Computed values

organosilicate glass (SiCOH) with CH3/Si = 1 (Si22C22O33H66 model), reaction Si-CH3 + H2S → Si-SH + CH4 of one molecule with one Si-CH3 bond, single site chosen for a low-energy transition state: bond length 1.84 Å, Si under attack with 3 O and 1 C neighbors, departing C with 3 H and 1 Si neighbors and angles to the bond of 111°, 111° and 112° by r2SCAN+rVV10 (remark: barely checked against measurements; the glass is a bond-switching model; probably about 0.2 eV too low, to judge by coupled cluster on molecules) -> ETS (vs. free gas + empty glass) 1.86 eV, activation energy Ea from the lowest-energy pre-reaction state at the bond 2.30 eV
Co(0001) (clean surface), surface Co atom (bonded to 9 Co, and to Al of the adsorbate; 0.1 Å above the adsorbate-free surface's top heavy atom; one of 2 alike) beside intact adsorbed AlEt3, coverage 1.19 × 10¹⁴ cm⁻² by PBEsol ΔSCF on r2SCAN+rVV10 geometries (remark: its lab check passed, but had no case like this; partly dissociated, with a bond stretched by over 18%; at best metastable, as a reacted form is lower; about the mean of a spin-split line) -> cobalt 2p3/2 core-electron binding energy shift (ΔCEBE) from the same level in the substrate -0.14 eV
α-quartz SiO2 (P3221), Hf on Si's site next to S on O's site, charge +1, spin 1/2, about C1 symmetry, nucleus: O with 2 Si at 1.62 Å, 3.25 Å from the atom with the most spin by PBEsol on HSE06 geometries -> ¹⁷O isotropic hyperfine coupling constant -7.71 MHz, electron–nuclear dipolar coupling constant T for ¹⁷O (A∥ = A_iso + 2T) -2.93 MHz, ¹⁷O quadrupole coupling constant -5.06 MHz, net spin within the atom's Voronoi cell 0.022 electrons
zircon-type ZrSiO4, oxygen–zirconium divacancy, charge 0, atom: Zr with 7 O at 1.97 to 2.24 Å, 3.7 Å from the defect by PBEsol ΔSCF on r2SCAN geometries (remark: such values missed their lab check, which had only other elements) -> Zr 3d binding energy shift with respect to the pristine bulk -0.27 eV